Simulation summary

formula, symmetry, lab value, method, result
Fr3Sb2Cl9, "P-3m1, trigonal", -, r2SCAN+rVV10 shifted to the HSE06 gap, refractive index at 589 nm (across c) 2.13; refractive index at 589 nm (along c) 2.11
V2ZnSrO7, "P2_1/c, monoclinic", -, r2SCAN shifted to the HSE06 gap, refractive index at 589 nm (at 11° from c) 1.99; refractive index at 589 nm (at 16° from a) 2.08; refractive index at 589 nm (along b) 2.14
In4B6O15, "R3, rhombohedral", -, r2SCAN shifted to the HSE06 gap, refractive index at 589 nm (across c) 1.63; refractive index at 589 nm (along c) 1.65
C8H7CuIN3, "P-1, triclinic", -, r2SCAN+rVV10 shifted to the HSE06 gap, refractive index at 589 nm (at 49° from a) 1.80; refractive index at 589 nm (at 49° from c) 2.17; refractive index at 589 nm (at 34° from b) 2.29
UMg3Y2N6, "C2/m, monoclinic", -, r2SCAN shifted to the HSE06 gap, refractive index at 589 nm (perpendicular to the ab plane) 2.60; refractive index at 589 nm (along b) 2.73; refractive index at 589 nm (along a) 2.74
WSrBa2O6, "R-3, rhombohedral", -, r2SCAN shifted to the HSE06 gap, refractive index at 589 nm (across c) 2.08; refractive index at 589 nm (along c) 2.07
AuBF5, "P4/n, tetragonal", -, r2SCAN shifted to the HSE06 gap, refractive index at 589 nm (across c) 1.56; refractive index at 589 nm (along c) 3.47
In2KRbO2, "Cm, monoclinic", -, r2SCAN shifted to the HSE06 gap, refractive index at 589 nm (at 33° from a) 2.59; refractive index at 589 nm (at 17° from c) 2.79; refractive index at 589 nm (along b) 3.08
Tl4AtBr3, Cmmm, -, r2SCAN+rVV10 shifted to the HSE06 gap, refractive index at 589 nm (along a) 2.50; refractive index at 589 nm (along b) 2.49; refractive index at 589 nm (along c) 2.50
C18H33N3O5, "P1, triclinic", -, r2SCAN+rVV10 shifted to the HSE06 gap, refractive index at 589 nm (at 14° from b) 1.55; refractive index at 589 nm (at 17° from c) 1.59; refractive index at 589 nm (at 20° from a) 1.63
HfCe3Tl3S8, "R-3m, rhombohedral", -, r2SCAN+rVV10 shifted to the HSE06 gap, refractive index at 589 nm (across c) 2.54; refractive index at 589 nm (along c) 2.49
GdLa2SbO7, "Imma, orthorhombic", -, r2SCAN shifted to the HSE06 gap, refractive index at 589 nm (along a) 1.99; refractive index at 589 nm (along b) 2.01; refractive index at 589 nm (along c) 2.00
Ni2Mn3TiP6O24, "P1, triclinic", -, r2SCAN+U shifted to the HSE06 gap, refractive index at 589 nm (at 8° from b) 2.00; refractive index at 589 nm (at 8° from a) 2.03; refractive index at 589 nm (perpendicular to the ab plane) 2.25
Sc2O3, R-3, "Sc2O3 (Ia-3): refractive index 1.99; Sc2O3 (cubic, Ia-3): refractive index 1.9943 (at 589 nm)", r2SCAN shifted to the HSE06 gap, refractive index at 589 nm (across c) 2.03; refractive index at 589 nm (along c) 1.94
Mn5Te4O12Cl2, "P2_1/c, monoclinic", -, r2SCAN+U+rVV10 shifted to the HSE06 gap, refractive index at 589 nm (at 8° from a) 1.99; refractive index at 589 nm (nearly perpendicular to the ab plane) 2.10; refractive index at 589 nm (along b) 2.11
VCdCsBr6, "C2, monoclinic", -, r2SCAN+U+rVV10 shifted to the HSE06 gap, refractive index at 589 nm (at 17° from c) 1.83; refractive index at 589 nm (nearly perpendicular to the ac plane) 1.88; refractive index at 589 nm (at 18° from a) 1.88
RbFrH2Cl4, "I422, tetragonal", -, r2SCAN+rVV10 shifted to the HSE06 gap, refractive index at 589 nm (across c) 1.67; refractive index at 589 nm (along c) 1.58
Sc(NH3)2Br3, P-1, -, r2SCAN+rVV10 shifted to the HSE06 gap, refractive index at 589 nm (at 5° from c) 1.82; refractive index at 589 nm (at 12° from a) 1.84; refractive index at 589 nm (at 38° from b) 1.85
NbMnBa2O6, "I4/mmm, tetragonal", -, r2SCAN+U shifted to the HSE06 gap, refractive index at 589 nm (across c) 2.30; refractive index at 589 nm (along c) 2.15
strontium iodate, "P-1, triclinic", -, r2SCAN shifted to the HSE06 gap, refractive index at 589 nm (perpendicular to the ac plane) 1.90; refractive index at 589 nm (at 6° from a) 1.98; refractive index at 589 nm (nearly perpendicular to the ab plane) 2.01
TlSH, "Cmcm, orthorhombic", -, r2SCAN shifted to the HSE06 gap, refractive index at 589 nm (along a) 3.03; refractive index at 589 nm (along b) 2.38; refractive index at 589 nm (along c) 2.92
PtMn3S8, "R-3m, rhombohedral", -, r2SCAN+rVV10 shifted to the HSE06 gap, refractive index at 589 nm (across c) 3.97; refractive index at 589 nm (along c) 3.33
PuK6O6, "R-3, rhombohedral", -, r2SCAN shifted to the HSE06 gap, refractive index at 589 nm (across c) 1.81; refractive index at 589 nm (along c) 1.80
GdTlTe2, "R-3m, rhombohedral", -, r2SCAN+rVV10 shifted to the HSE06 gap, refractive index at 589 nm (across c) 3.64; refractive index at 589 nm (along c) 3.65
K3ScSb2O6, P-3m1, -, r2SCAN shifted to the HSE06 gap, refractive index at 589 nm (across c) 2.00; refractive index at 589 nm (along c) 1.89
In2KI3, "I4/mmm, tetragonal", -, r2SCAN+rVV10 shifted to the HSE06 gap, refractive index at 589 nm (across c) 2.96; refractive index at 589 nm (along c) 2.55
ReTlNaBr6, "P-31c, trigonal", -, r2SCAN+rVV10 shifted to the HSE06 gap, refractive index at 589 nm (across c) 2.24; refractive index at 589 nm (along c) 2.28
HfMnSrN3, "P2_1/m, monoclinic", -, r2SCAN shifted to the HSE06 gap, refractive index at 589 nm (at 26° from a) 2.52; refractive index at 589 nm (at 40° from c) 3.68; refractive index at 589 nm (along b) 4.18
Zr(C2O4)(OH)2, "C2/c, monoclinic", -, r2SCAN shifted to the HSE06 gap, refractive index at 589 nm (at 4° from c) 1.67; refractive index at 589 nm (along b) 1.75; refractive index at 589 nm (nearly perpendicular to the bc plane) 1.90
PuAc2Ca3N6, "C2/m, monoclinic", -, r2SCAN shifted to the HSE06 gap, refractive index at 589 nm (at 18° from c) 2.77; refractive index at 589 nm (at 37° from a) 2.92; refractive index at 589 nm (along b) 3.31
Tl2NaKI4, "P2/m, monoclinic", -, r2SCAN shifted to the HSE06 gap with spin–orbit coupling, refractive index at 589 nm (along b) 2.20; refractive index at 589 nm (at 3° from a) 2.21; refractive index at 589 nm (nearly perpendicular to the ab plane) 2.24
N2H7ScF4, "C2, monoclinic", -, r2SCAN+rVV10 shifted to the HSE06 gap, refractive index at 589 nm (at 27° from a) 1.48; refractive index at 589 nm (at 52° from c) 1.49; refractive index at 589 nm (along b) 1.51